DFT results

N dangling bond (backed by two Si) near the interface of Si₃N₄ on the polar faces of GaN, Si₃N₄/GaN interface #1 (Ga-polar, (0001)), 3.3 Å on the amorphous Si₃N₄ side by HSE06 (remark: one site in one model; one charge is only metastable; the glass itself may hold the carrier; this method missed its lab check) → energy of the +1/0 transition level relative to the valence-band edge of GaN 0.15 eV, thermodynamic transition level (+1/0), energy below the conduction band edge of GaN 3.06 eV, +1/0 trap level above the valence band edge of amorphous Si₃N₄ -0.28 eV, E_C − E_t (+1/0, a-Si₃N₄) 4.73 eV
V_N near the interfaces of SiO₂ on polar-terminated GaN, 3.9 Å into the GaN from interface 1 (Ga-face (0001) GaN against SiO₂), site bonded to 4 Ga by TASK (remark: one site in one model; one charge is only metastable; the same calculation in HSE06 missed its lab check) → energy of the +2/+1 transition level relative to the valence-band edge of GaN -0.05 eV
an O vacancy near the interface of Al2O3 on GaN(0001), 4.7 Å into the amorphous Al2O3 from interface 2, the N face, (000-1), of GaN against Al2O3, at a site bonded to 3 Al by HSE06 (remark: one site in one model; this method missed its lab check) → energy of the +1/0 transition level relative to the valence-band edge of GaN 2.92 eV, thermodynamic transition level (+1/0), energy below the conduction band edge of GaN 0.29 eV, +1/0 trap level above the valence band edge of amorphous Al₂O₃ 3.86 eV, E_C − E_t (+1/0, a-Al₂O₃) 1.57 eV
H interstitial near the interface of pseudomorphic Al₀.₂₅Ga₀.₇₅N with GaN(0001), 0.1 Å into the Al0.25Ga0.75N from interface 2, the N face, (000-1), of GaN against Al0.25Ga0.75N, bonded to 1 Ga + 1 N at charge +1, bonded to 1 Al + 2 Ga at charge -1 by TASK (remark: one site in one model; a metastable level in HSE06; the same calculation in HSE06 missed its lab check) → energy of the 0/-1 transition level relative to the valence-band edge of GaN 1.34 eV
oxygen vacancy near the interface of (0001)-oriented GaN with HfO₂, a-HfO₂/GaN(0001) Ga-face, interface 1, 2.5 Å into the a-HfO₂, site bonded to 3 Hf by HISS (remark: one site in one model; the defect moves or rebonds away from this site; a lower structure may be missing; the same calculation in HSE06 missed its lab check) → energy of the +2/0 transition level relative to the valence-band edge of GaN 3.74 eV
Ga vacancy point defect near the junction of GaN(0001) and Al₀.₅Ga₀.₅N lattice-coherent with it in the plane, Al₀.₅Ga₀.₅N side of interface 2, which is the N-polar (0001̄) face of GaN, 6.0 Å in, 4 N nearest neighbours by HISS (remark: one site in one model; a metastable level in HSE06; a broken-symmetry spin state; the same calculation in HSE06 missed its lab check) → energy of the +1/0 transition level relative to the valence-band edge of GaN 1.18 eV
N DB with three Ga back bonds near the Al₂SiO₅/(0001) GaN interface, 1.2 Å from the Al₂SiO₅/N-face GaN(0001̄) interface (interface 2), on the GaN side by HISS (remark: one site in one model; the same calculation in HSE06 failed its lab check on Si and SiC) → energy of the 0/-1 transition level relative to the valence-band edge of GaN 1.81 eV